* HfTi7Si7Ge (#6): GGA-PBE (remark: doubtful: it includes the strain energy of another functional's geometry) enthalpy of formation -0.75 eV per atom
* Al2B2N2AsP (#187), +3.6% shear strain between [11-20] and [0001]: PBE+D3(BJ) lowest Γ-point phonon frequency excluding acoustic modes (imaginary reported as negative) -101.5 cm-1
* AlMoN2 (#164): PET-OMat-S (machine-learned potential) (remark: without LO-TO splitting) top zone-centre optical mode 724 cm-1
* InGaPAs (#6), -3% biaxial strain in the (100) plane: DFT-LDA cell volume per atom 22.5 Å³/atom
* VSe2 (P-3m1), +6.75% shear strain between [11-20] and [1-100]: GGA-PBE magnetic moment 0.00 μ_B/atom
* Mn5Ga3Al2 (C2/m), spins ferromagnetic: GGA-PBEsol DOS within ~0.4 eV of EF 0.564 states/eV per atom, spin polarisation of the electronic states near the Fermi level -35.57 %, largest local magnetic moment (spin contribution) 2.488 Bohr magnetons
* WMoN2 (#187), +2% biaxial strain in the (0001) plane, other dimensions held: GGA-PBE DOS within ~0.2 eV of EF 0.592 states/eV per atom, avg. Fermi velocity vF 5.760 10⁵ m/s, strain energy 19.06 meV per atom, average in-plane stress (σxx + σyy)/2 (tensile > 0) 14.42 GPa
* RuCo2Si6 (#164): MACE-MPA-0 (machine-learned potential) cell volume per atom 13.7 Å³/atom
* Al2AsSb (P3m1): PET-MAD-S 1.6 (machine-learned potential) elastic constant C44 27.39 GPa
* Zr4Fe2In5 (#10): GGA-PBE enthalpy of formation -0.29 eV per atom
* LaDyFe2O6 (#26): PBE+U unit-cell parameter a 7.828 Å, b-axis lattice constant 5.440 Å, c lattice constant 5.649 Å
* indium(I) iodide (#221): GGA-PBE theoretical Eg^dir 1.239 eV